Computed values

Task: estimate the transition-state theory on optB88-vdW//r²SCAN+rVV10 (no better than guessing on published processes) result for the initial uptake of RuO4 after the inhibitor pyrrole (100 Pa; a layer with a one-molecule gap in each cell wherever it stays) on bare Cu(111) versus methylated amorphous SiO2 (a model of SiOCH), with 2.8 Si-CH3 and 1.4 OH per nm² (precursor at 10 Pa) (remark: r2SCAN+rVV10 missed its lab check on sticking probabilities; first steps on ideal surfaces, not a film's selectivity; one patch of a glass that a learned potential made; the slab may have a lower form; this approach missed its lab check on selectivity; uptake on Cu(111) is rough; uptake on SiOCH may be too low).
Answer: log10 of the uptake rate on Cu(111) over that on SiOCH (150 °C) 12.0, log10 of the uptake rate on Cu(111) over that on SiOCH (250 °C) 10.5 and log10 of the uptake rate on Cu(111) over that on SiOCH (350 °C) 9.5